Calculated properties

Formula  Symmetry  Case  Method  Remark  Result
Ba2Al7Ge  P-4m2  neutral Ge vacancy, 40-atom cell  DFT (PBEsol)  -  average DOS within approximately ±0.4 eV of the Fermi level 0.312 states/eV per atom
CaAlSiN3  P21  -  PET-OMAD-S (machine-learned potential)  without LO-TO splitting  highest phonon wavenumber at q = 0 (without LO–TO splitting) 887 1/cm